At the r2SCAN+rVV10 level, one Nb atom on substrate-free monolayer 1H-MoS2 with a Mo-centred vacancy complex that includes all six S neighbours, three from each face (saddle-point geometry for through-sheet diffusion) shows a distance from the sheet's mid-plane of 0.01 Å, a Bader charge of Nb of 1.01 e, a Hirshfeld moment of Nb of 0.13 μB, a net spin moment of 1 μB, a shortest Nb-S distance of 2.31 Å and a shortest Nb-Mo distance of 2.73 Å.
At the r2SCAN+rVV10 level, Au single atom on pristine 1T-phase ZrS2 monolayer, free-standing (saddle-point geometry for through-sheet diffusion) shows a distance from the sheet's mid-plane of 0.00 Å, a Bader charge of Au of -0.12 e, a Hirshfeld moment of Au of 0.01 μB, a net spin moment of 1 μB, a shortest Au-S distance of 2.35 Å and a shortest Au-Zr distance of 2.65 Å.
At the r2SCAN+rVV10 level, one Fe atom on free-standing monolayer 1H-MoS2 with a 21.8° tilt boundary of pentagons and heptagons, with S-S bonds (where it lands) (remark: this method missed its lab check) shows a distance from the sheet's mid-plane of 0.90 Å.
According to rev-vdW-DF2, one antimony atom on free-standing monolayer 1H-TaS2 with one tantalum vacancy (saddle-point geometry for through-sheet diffusion) has a distance from the sheet's mid-plane of 1.50 Å, a Bader charge of Sb of 1.16 e, a Hirshfeld moment of Sb of 0.00 μB, a net spin moment of 0 μB, a shortest Sb-S distance of 2.48 Å and a deformation energy of the sheet of 1.71 eV.